r²SCAN gives Sn2Al3RuSc3 (space group P-62m) a permittivity at 633 nm (ε1) of 7.0 and a permittivity at 633 nm (ε2) of 16.
r²SCAN predicts that Pd2Sr2Si (space group C2/c) has a resistivity times mean free path along worst axis of 50.0 ×10⁻¹⁶ Ω m².
r²SCAN gives Y4Rh2Zn5 (space group P2/m) an interband ε2 (0.5 eV) of 101, an interband ε2 (0.75 eV) of 52, an interband ε2 (1 eV) of 31, an interband ε2 (1.25 eV) of 25, an interband ε2 (1.5 eV) of 22 and an interband ε2 (2 eV) of 15.
r²SCAN gives BaSrS2O6 (space group C2/c) an elastic constant (C46) of -0.8 GPa.
r2SCAN+U predicts that AlCoMg14O16 (space group P4/mmm) has an electron density of states mass of 0.36 m_e, an effective density of conduction states at 300 K of 5.5e+18 per cm³, a distance to the next conduction band of its spin of 2.60 eV, a hole mass of 7.3 m_e, a hole density of states mass of 14 m_e and an effective density of valence states at 300 K of 1.4e+21 per cm³.
r²SCAN gives BiGaO4 (space group Cmmm) a mean Bader charge (Bi) of 2.65 e, a mean Bader charge (Ga) of 2.05 e and a mean Bader charge (O) of -1.17 e.
r²SCAN gives Mg3NbRh4 (space group Pmmm) a resistivity times mean free path along worst axis of 25.1 ×10⁻¹⁶ Ω m².
r²SCAN gives Pd3Ca2Sr2 (space group C2/m) a mean Bader charge (Sr) of 1.24 e, a mean Bader charge (Ca) of 1.26 e and a mean Bader charge (Pd) of -1.67 e.